Computed values

crystal & space group & case & functional & remark & result \\
\hline
ScCuSe$_{2}$ & P$\bar{4}$2$_{1}$m & - & PBEsol & - & m$_{e}$* 0.41 m_0 \\
Hf$_{2}$IrNi$_{3}$ & R$\bar{3}$m & - & PET-OMat-S (machine-learned potential) & without LO-TO splitting & top zone-centre optical mode 341 1/cm \\
L12 NbRu3 & Pm-3m & - & HSE06 & - & lowest zone-centre optic mode frequency (negative when imaginary) 130.9 1/cm \\
CaLa2Ir & R3m & at 4 GPa & r²SCAN & - & density of states within about 0.2 eV of the Fermi energy 1.066 states/eV per atom; average band velocity magnitude at E$_{F}$ 2.974 10⁵ m/s \\
Zr$_{3}$TiO$_{8}$ & P$\bar{4}$3m & - & AM05 & - & average volume per atom 10.8 Å^3/atom \\
V$_{2}$Pd$_{8}$NiRu & C2/m & - & PBEsol & without LO-TO splitting & top zone-centre optical mode 248 1/cm \\
Al$_{3}$B$_{2}$P$_{5}$ & R3m & - & TASK & - & calculated direct gap E$_{g}$,dir 2.006 eV \\
CdHgZn4S6 & P3m1 & - & HSE06 & - & average volume per atom 21.8 Å^3/atom \\